Simulation summary

TASK predicts that model 2 of the a-SiO$_2$/a-InGaZnO$_4$ interface with a nearby oxygen vacancy (2-coordinated site (all Si) in amorphous SiO$_2$, 5.7 Å away from interface 2) (remark: one site in one model; a metastable level in HSE06; not converged with the cell's size; the same calculation in HSE06 missed its lab check) has a transition level above valence band of amorphous InGaZnO4 (+2/+1) of 1.65 eV and a transition level above valence band of amorphous InGaZnO4 (+1/0) of 2.19 eV.